DFT results

r²SCAN predicts that AgGaTeSe [Pna21] has an electronic permittivity by r2SCAN of 8.64.
r²SCAN gives CaPt2Si [I4/mcm] a share of sunlight that a flat surface absorbs of 40 %, a plasmonic quality −ε1/ε2 at 633 nm of 0.04, a reflectance at 633 nm of 54 % and a transmittance of daylight through a film 10 nm thick of 27 %.
r²SCAN predicts that Ni3Bi2S2 [C2/m] has a spin polarisation of the current, negative for the minority spin of 0.0 %, a lowest plasma frequency of any direction of 3.11 eV, a highest plasma frequency of any direction of 4.15 eV, a resistivity times mean free path of 21.8 10⁻¹⁶ Ω m², a resistivity times mean free path, along the best axis of 17.2 10⁻¹⁶ Ω m² and a resistivity times mean free path, along the worst axis of 32.4 10⁻¹⁶ Ω m².
r²SCAN gives rhombohedral C₂S₃Zr₄ [R3m, no. 160] a width of the clear window above the lowest plasmon of 0.21 eV, a width of the hyperbolic range of photon energy of 0.30 eV, a chroma C* of 5, a lightness L* of 68, a redness a* of 5 and a yellowness b* of -2.
r2SCAN+rVV10 predicts that rhombohedral Ca₃Se₅Sn₂ [R-3m, no. 166] has a density of 4.72 g/cm³, an energy above competing phases of 42 meV/atom and a cohesive energy of 4.26 eV/atom.
a learned potential, which relaxed it where DFT didn't gives cubic iron monosilicide [Pm-3m, no. 221] a volume, as a learned potential alone relaxes it of 10.31 Å³ per atom, a formation energy, as a learned potential alone relaxes it of -0.363 eV per atom and an energy above rivals, as a learned potential alone relaxes it of 27 meV per atom.
r²SCAN predicts that CaBiO2Cl [Cmcm] has a magnetic moment of 0.00 μB per atom.
HSE predicts that arsenopyrite-type RuSbTe [P21/c] has a calculated band gap of 1.07 eV. As measured, it has a band gap of 0.5 eV.
r²SCAN predicts that cubic BaLi₁₂Sn [Fm-3c, no. 226] has a magnetic moment of 0.12 μB per atom.
HSE gives rhombohedral C₄O₁₂Pb₃Sn [R3m, no. 160] a calculated band gap with spin-orbit coupling of 3.78 eV.
G0W0 with spin-orbit coupling gives trigonal bismuth sulfide bromide [P3m1, no. 156] a calculated band gap of 1.68 eV. In the lab, BiSBr (Pnma) shows an optical gap of 1.96 eV (optical absorption).
r2SCAN+rVV10 gives Ca2SbI [R-3m] (remark: without LO-TO splitting) a highest zone-center phonon of 210 cm⁻¹.
r²SCAN predicts that Sc2Fe3Si5 [P4/mnc] has a density of 4.95 g/cm³, an energy above competing phases of -7 meV/atom, a cohesive energy of 5.09 eV/atom and a states at Fermi level of 0.36 per eV per atom. Experimentally, it has a density of 4.82 g/cm³.
r²SCAN predicts that orthorhombic Ca₂Ga₂O₅ [Ima2, no. 46] (remark: or more) has a hole mass in the heaviest direction of 50 mₑ.
r²SCAN gives orthorhombic calcium tantalum oxynitride [Pmc2₁, no. 26] a density of 7.23 g/cm³, an energy above competing phases of 1 meV/atom and a cohesive energy of 6.75 eV/atom.
r²SCAN gives HgZn3S4 [I-42m] a volume of 21.0 Å³ per atom.